1. chlorine substituting for oxygen in amorphous InGaZnO4 with a low density of 4.75 g/cm³: HISS (remark: a learned potential made the glass; not checked against measurements; the sites that gave a value needn't be typical) SD over sites of the energy of incorporation from ½Cl2 into an existing oxygen vacancy (charge 0 before, +1 after, Fermi level at the conduction band edge) 0.45 eV